clean (001) surface of GaAs in the c(4×4)β structure, neutral B atom on Ga's site, 1.28 nm² simulation cell
functional: r2SCAN+rVV10
mean B–host bond length with B two atomic layers below the topmost layer: 2.11 Å
⟨d(B–host)⟩, layer 5: 2.15 Å
mean length of the B atom's bonds to the host (in the seventh atomic layer): 2.16 Å
mean bond length of B to its host neighbors in the ninth layer: 2.16 Å